DFT results

Calculations on a nanosheet of BiCl4K with DFT-PBE yield an electron affinity χ of 4.7 eV. With DFT-PBEsol, we obtain for ordered In0.25Al0.75N (P3m1) (at p = 15 GPa) a lowest optical phonon frequency at Γ (imaginary shown as negative) of 86.63 cm⁻¹, a relative permittivity εr (electronic contribution, averaged over directions) of 5.186 and a static refractive index n(0) averaged over directions of 2.277. With PBE+D3(BJ), we obtain for Mg2PBr (R3m) a CBM effective mass of 0.19 mₑ. With DFT-r2SCAN, we obtain for AlGaInP3 (Cm) (-0.8% biaxial strain parallel to (100)) a hole effective mass (harmonic mean over directions) of 0.294 mₑ, an energy relative to the unstrained structure of 1.574 meV atom⁻¹ and an average of the two in-plane principal stresses (tension taken as positive) of -1.393 GPa. Calculations on Li (Fm-3m) with DFT-PBEsol yield an electronic density of states near the Fermi level (within about 0.4 eV) of 0.477 states/eV per atom, a G_VRH of 5.67 GPa, a polycrystalline Young's modulus (Hill) of 14.97 GPa and a structural energy difference relative to the R-3m form of 4.15 meV atom⁻¹. In the lab, Li (bcc, Im-3m) shows a Young's modulus of 11.5 GPa. In the lab, Li (phase not stated) shows a shear modulus of 4.2 GPa (83 K, low reliability). With PET-OMAD-S (machine-learned potential), we obtain for Si4Ta3Zr (Pmm2) a cell volume per atom of 16 Å3/atom. Calculations on Al2CoPt2 (Imm2) (with the lattice vectors of CoNi2Al2) with DFT-PBEsol yield an electronic density of states near the Fermi level (within about 0.2 eV) of 0.538 states/eV per atom. Calculations on Hg2STe (R-3m) with DFT-PBE (remark: doubtful: it includes the strain energy of another functional's geometry) yield an E_f of 0.1 eV per atom.